Simulation summary

r²SCAN gives Hg3Na2S4 in Pbca an electron density of states mass of 0.51 m_e, an effective density of conduction states at 300 K of 9.1e+18 per cm³, a distance to the next conduction band of 0.43 eV, a hole mass of 1.4 m_e, a hole density of states mass of 3.4 m_e and an effective density of valence states at 300 K of 1.6e+20 per cm³.

r2SCAN+rVV10 gives C11H12Cl3N2O2PS in P-1 an electron density of states mass of 6.6 m_e, an effective density of conduction states at 300 K of 4.2e+20 per cm³, a distance to the next conduction band of 0.00 eV, a hole mass of 33 m_e, a hole density of states mass of 11 m_e and an effective density of valence states at 300 K of 9.2e+20 per cm³.

r2SCAN+U predicts that Ba4MnRuO8 in Cmmm has an electron density of states mass of 1.1 m_e, an effective density of conduction states at 300 K of 3e+19 per cm³, a distance to the next conduction band of its spin of 0.17 eV, a hole mass of 0.59 m_e, a hole density of states mass of 1.8 m_e and an effective density of valence states at 300 K of 6.2e+19 per cm³.

r2SCAN+U gives RuCoBa2O6 in Cm an electron density of states mass of 2.0 m_e, an effective density of conduction states at 300 K of 7.1e+19 per cm³, a distance to the next conduction band of its spin of 0.32 eV, a distance to the conduction bottom of the other spin of 0.17 eV, a hole mass of 8.3 m_e and a hole density of states mass of 7.9 m_e.

r2SCAN+rVV10 gives Er2CI2 in P-3m1 an electron density of states mass of 1.7 m_e, an effective density of conduction states at 300 K of 5.5e+19 per cm³, a distance to the next conduction band of 3.21 eV, a hole mass of 0.71 m_e, a hole density of states mass of 1.4 m_e and an effective density of valence states at 300 K of 4e+19 per cm³.

r²SCAN predicts that Al3RbP6O20 in C2221 has an electron density of states mass of 0.52 m_e, an effective density of conduction states at 300 K of 9.4e+18 per cm³, a distance to the next conduction band of 0.95 eV, a hole mass of 8.1 m_e, a hole density of states mass of 11 m_e and an effective density of valence states at 300 K of 8.9e+20 per cm³.

r2SCAN+rVV10 predicts that RbCuUTe3 in Cmcm has an electron density of states mass of 3.9 m_e, an effective density of conduction states at 300 K of 1.9e+20 per cm³, a distance to the next conduction band of its spin of 0.12 eV, a hole mass of 3.0 m_e, a hole density of states mass of 6.3 m_e and an effective density of valence states at 300 K of 3.9e+20 per cm³.

r2SCAN+rVV10 gives KRb4Cs3Cl8 in R-3m an electron density of states mass of 0.43 m_e, an effective density of conduction states at 300 K of 7.1e+18 per cm³, a distance to the next conduction band of 0.55 eV, a hole mass of 5.3 m_e, a hole density of states mass of 13 m_e and an effective density of valence states at 300 K of 1.2e+21 per cm³.

r2SCAN+rVV10 gives AgLa2CsSe4 in Cmcm an electron density of states mass of 1.1 m_e, an effective density of conduction states at 300 K of 2.9e+19 per cm³, a distance to the next conduction band of 0.00 eV, a hole mass of 1.5 m_e, a hole density of states mass of 2.5 m_e and an effective density of valence states at 300 K of 9.7e+19 per cm³.

r²SCAN gives AmRbCs2F6 in R-3m an electron density of states mass of 17 m_e, an effective density of conduction states at 300 K of 1.8e+21 per cm³, a distance to the next conduction band of its spin of 1.51 eV, a distance to the conduction bottom of the other spin of 1.66 eV, a hole density of states mass of 32 m_e and an effective density of valence states at 300 K of 4.6e+21 per cm³.

r2SCAN+U gives MnCu2Cl4 in Cmmm an electron density of states mass of 0.35 m_e, an effective density of conduction states at 300 K of 5.2e+18 per cm³, a distance to the next conduction band of its spin of 0.32 eV, a hole mass of 2.9 m_e, a hole density of states mass of 8.4 m_e and an effective density of valence states at 300 K of 6.2e+20 per cm³.

r2SCAN+U predicts that CaFe3F9 in P21/m has an electron density of states mass of 31 m_e, an effective density of conduction states at 300 K of 4.4e+21 per cm³, a distance to the next conduction band of its spin of 0.06 eV, a hole density of states mass of 23 m_e, an effective density of valence states at 300 K of 2.8e+21 per cm³ and a distance to the next valence band of its spin of 0.00 eV.

r²SCAN predicts that CuLuPbS3 in Cmcm has an electron density of states mass of 1.5 m_e, an effective density of conduction states at 300 K of 4.6e+19 per cm³, a distance to the next conduction band of 0.34 eV, a hole mass of 1.6 m_e, a hole density of states mass of 3.3 m_e and an effective density of valence states at 300 K of 1.5e+20 per cm³.

r2SCAN+rVV10 predicts that CrRbP2Se2S5 in C2 has an electron density of states mass of 6.2 m_e, an effective density of conduction states at 300 K of 3.9e+20 per cm³, a distance to the next conduction band of its spin of 0.04 eV, a hole mass of 4.2 m_e, a hole density of states mass of 4.4 m_e and an effective density of valence states at 300 K of 2.3e+20 per cm³.

r2SCAN+rVV10 gives CuC8H16S4I in I4 an electron density of states mass of 2.2 m_e, an effective density of conduction states at 300 K of 8.4e+19 per cm³, a distance to the next conduction band of 0.51 eV, a hole mass of 43 m_e, a hole density of states mass of 24 m_e and an effective density of valence states at 300 K of 3e+21 per cm³.

r²SCAN gives ZrKCs2F6 in R-3 an electron density of states mass of 1.2 m_e, an effective density of conduction states at 300 K of 3.3e+19 per cm³, a distance to the next conduction band of its spin of 0.00 eV, a hole density of states mass of 22 m_e and an effective density of valence states at 300 K of 2.5e+21 per cm³.

r2SCAN+U gives FeAg2RbF8 in P-1 an electron density of states mass of 7.0 m_e, an effective density of conduction states at 300 K of 4.6e+20 per cm³, a distance to the next conduction band of its spin of 0.14 eV, a hole mass of 3.6 m_e, a hole density of states mass of 5.5 m_e and an effective density of valence states at 300 K of 3.3e+20 per cm³.

r2SCAN+rVV10 gives elpasolite EuLiCs2Cl6 an electron density of states mass of 3.4 m_e, an effective density of conduction states at 300 K of 1.6e+20 per cm³, a distance to the conduction bottom of the other spin of 4.07 eV, a hole mass of 2.7 m_e, a hole density of states mass of 5.8 m_e and an effective density of valence states at 300 K of 3.5e+20 per cm³.

r²SCAN predicts that TiCaGe2O7 in C2 has an electron density of states mass of 7.9 m_e, an effective density of conduction states at 300 K of 5.6e+20 per cm³, a distance to the next conduction band of 0.14 eV, a hole mass of 3.2 m_e, a hole density of states mass of 4.5 m_e and an effective density of valence states at 300 K of 2.4e+20 per cm³.

r²SCAN predicts that Pu2La2O7 in Fd-3m has an electron density of states mass of 7.4 m_e, an effective density of conduction states at 300 K of 5.1e+20 per cm³, a distance to the next conduction band of its spin of 0.05 eV, a distance to the conduction bottom of the other spin of 0.98 eV, a hole mass of 4.7 m_e and a hole density of states mass of 5.1 m_e.

r²SCAN gives GaSb4F13 in I-4 an electron density of states mass of 1.9 m_e, an effective density of conduction states at 300 K of 6.3e+19 per cm³, a distance to the next conduction band of 0.21 eV, a hole mass of 18 m_e, a hole density of states mass of 9.6 m_e and an effective density of valence states at 300 K of 7.5e+20 per cm³.

r2SCAN+rVV10 gives Sr3Te2Se in P-3m1 an electron density of states mass of 0.94 m_e, an effective density of conduction states at 300 K of 2.3e+19 per cm³, a distance to the next conduction band of 1.40 eV, a hole mass of 0.67 m_e, a hole density of states mass of 1.1 m_e and an effective density of valence states at 300 K of 2.8e+19 per cm³.

r²SCAN predicts that IrRuMgBa3O9 in P-3m1 has an electron density of states mass of 5.2 m_e, an effective density of conduction states at 300 K of 3e+20 per cm³, a distance to the next conduction band of its spin of 0.01 eV, a hole mass of 8.2 m_e, a hole density of states mass of 6.8 m_e and an effective density of valence states at 300 K of 4.4e+20 per cm³.

In the lab, SiC (phase not stated) shows a hole mass of 1 m_e (mean value). r²SCAN gives carborundum in P3m1 an electron density of states mass of 0.87 m_e, an effective density of conduction states at 300 K of 2e+19 per cm³, a distance to the next conduction band of 1.09 eV, a hole mass of 0.94 m_e, a hole density of states mass of 2.3 m_e and an effective density of valence states at 300 K of 8.6e+19 per cm³.